First-principles data

hexagonal Pd2Si3 (P6_3/mmc, no. 194), uniaxially strained by -1.2% along [0001] | HSE06 | N(E) within ~0.2 eV of EF: 0.222 states/eV per atom
RuRh3Al4 (P4/mmm) | WC | N(E) within ~0.2 eV of EF: 0.216 states/eV per atom